In₆Sn (C2/m, monoclinic) (-0.75% biaxial strain in the (001) plane) was studied in MACE-MPA-0 (machine-learned potential) (remark: doubtful: it relaxed to a cell whose proportions differ from the given one's by over 8%), where its strain energy per atom equals 0.229 meV per atom and its direction-averaged in-plane stress σ_ip (positive for tension) equals -0.175 GPa.
Measurements on unstrained K2SnBr6 (phase not stated) find a density of 3.78 g/cm³. Within DFT (PBE), vacancy-ordered double perovskite potassium hexabromostannate(IV) (Fm-3m, cubic) (-1% biaxial strain in the (110) plane) is found to have a density of 3.555 g/cm^3, a mean nearest-neighbor separation of 2.900 Å, a minimum distance from Sn to its nearest neighbors of 2.640 Å, a distance from tin to the furthest atom in its first coordination sphere of 2.645 Å and a strain along the (110) plane normal of 0.833 %.